{"formula": "tetragonal Ca4AsSbO", "sg": "#107", "case": "biaxially strained by +1.6% in the (100) plane", "xc": "DFT-PBEsol", "E_strain [meV/atom]": 3.967, "mean biaxial stress (tension positive) [GPa]": 1.703}
{"formula": "TiNb2Mo3", "sg": "Cmm2", "case": "+3.6% biaxial strain in the (100) plane, other dimensions held", "xc": "MACE-MPA-0 (machine-learned potential)", "E_strain [meV/atom]": 57.73, "mean biaxial stress (tension positive) [GPa]": 14.16}
{"formula": "rhombohedral Li5HF4", "sg": "#166", "case": "biaxially strained by +2% in the (0001) plane", "xc": "r2SCAN+rVV10", "E_strain [meV/atom]": 3.262, "mean biaxial stress (tension positive) [GPa]": 3.187}
{"formula": "WZ indium phosphide", "case": "under uniaxial strain of -0.75% in the [1-100] direction", "xc": "GFN1-xTB (tight binding)", "E_strain [meV/atom]": 0.343, "σ (uniaxial, tension positive) [GPa]": -0.545}